First-principles data

At the r2SCAN+rVV10 level, polar orthorhombic (Pca21) HfO2 with Y on 6.25% of the cation sites and compensating vacancies on 1.56% of the O sites, with the dopants filling adjacent cation planes in turn, normal to the polar phase's c axis (stress-free, Hf30Y2O63 cell, uniform polarization reversal with oxygen crossing the cation planes, through Pbcm) shows a mean travel of the anions relative to the cations of 0.693 Å and an effective charge of an anion over its travel of -2.03 e.
At the GGA-PBEsol level, a single W adatom on one layer of pseudomorphic Cu on Rh(111) (remark: the same calculation in r2SCAN+rVV10 missed its lab check on metal adatoms; the adatom is metastable, as it's lower once it enters or rearranges the surface; it's partly embedded in the top layer; the added element's arrangement is assumed) shows an adsorption energy from the free atom (negative if bound) of -5.955 eV.
According to r²SCAN, ZnO (P63mc) (wurtzite structure, in uniaxial strain normal to (10-10), lateral lattice held) has an in-plane normal stress (along [-12-10], at the highest stress, positive in tension) of 10.5 GPa, an in-plane normal stress (perpendicular to [-12-10] in the plane, at the highest stress, positive in tension) of 10.8 GPa, a shortest Zn-O distance (among the unstrained crystal's neighbours, at the highest stress) of 2.02 Å and a longest Zn-O distance (among the unstrained crystal's neighbours, at the highest stress) of 2.22 Å.
At the RPBE//r2SCAN+rVV10 level, initially bare tetragonal SrTiO3(001), SrO-ended, after adsorbing 0.8 HBr per nm² (1.21 nm² cell) shows a shift of the vacuum level from the unmodified surface (against the potential deep in the slab) of 1.23 eV.
According to r2SCAN-D4//ωB97X-D3(BJ), gaseous Co(CF3)(CO)3 (name: tricarbonyl(trifluoromethyl)cobalt) (remark: not checked against measurements; the double hybrid and the other functionals disagree; a ground state's spin is unsure) has a vertical ionization energy of 8.58 eV and an adiabatic electron affinity of 2.55 eV.
At the r2SCAN molecular dynamics level, the recoil ejection of CuH from the surface of (110) surface of copper, initially bare, with 1.4 hydrogen atoms added per square nanometer (4.787 eV outward recoil normal to the surface applied to all of CuH including shared ligands, one trajectory, 7 Cu-Cu and 2 H-Cu bonds to the surface, Cu 0.51 Å below the highest atom, A = 0.72 nm², T = 0 K) shows a magnetic moment within the CuH's atomic spheres (at 13.99 fs) of 0.00 μB, a magnetic moment within the CuH's atomic spheres (at 29.39 fs) of 0.00 μB, a magnetic moment within the CuH's atomic spheres (at 44.79 fs) of 0.00 μB, a magnetic moment within the CuH's atomic spheres (at 64.16 fs) of 0.00 μB, a magnetic moment within the CuH's atomic spheres (at 88.36 fs) of 0.00 μB and a magnetic moment within the CuH's atomic spheres (at 115.86 fs) of 0.00 μB.
At the r²SCAN level, a Zn atom (bonded to 4 O; 2.50 Å from the defect) at interstitial H (charge -1; as a hydroxyl; nearest metals Ga at 2.5 Å, Zn at 2.5 Å, Zn at 2.5 Å, Ga at 3.0 Å and Ga at 3.0 Å) in amorphous gallium-zinc oxide (2:1 Ga:Zn) (remark: not checked against measurements; a learned potential made the glass; metals trap two of the electrons; includes a lasting rearrangement of the glass; without the cell's charged background, about 0.2 eV higher per unit of positive charge; with the core hole its sign may differ) shows an initial-state Zn 1s binding-energy shift (relative to its element's mean in the defect-free film) of -0.17 eV and an initial-state Zn 1s binding-energy shift (relative to the same atom without the defect) of -0.20 eV.
At the ωB97M-V/SMD//B3LYP-D4 level, the third intermediate in the aqueous cleavage of the Ti-O bond of Ti(OH)3-OTi(OH)3 (a cluster model of TiO2) by HF2⁻ with NH4⁺ (3 further explicit waters, etchant at 1 mol/L, its parts already together, a path on which the metal first binds the new group; at this point: with the bond whole and a new group other than water on the metal) shows a Ti-O Wiberg bond order (bond to the leaving group) of 0.46, an intrinsic atomic orbital charge on the central Ti of 1.46 e and an intrinsic atomic orbital charge on the leaving O of -0.83 e.